Computed values

Formula  Functional  Remark  Vacancy-mediated migration barrier of substitutional La on Rh sites along [1-10], as an La–vacancy pair [eV]  Vacancy-mediated migration barrier of substitutional La on Rh sites along [33-2], as an La–vacancy pair [eV]
La transport along the Σ11 (113)/[1-10] symmetric tilt grain boundary in face-centred cubic Rh  RPBE  the same calculation in r2SCAN missed its lab check  2.91  3.26